First-principles data

Compound & Space group & System & Functional & Calculated band-gap energy [eV] \\
\hline
cubic perovskite NbSrO3 & Pm-3m, #221 & (110) in-plane biaxial strain of -2.25%, no out-of-plane cell relaxation & DFT-PBEsol & 0.00 \\
MnNaAs & P4/nmm, #129 & -2.4% (110) biaxial strain & DFT (LDA) & 0.17 \\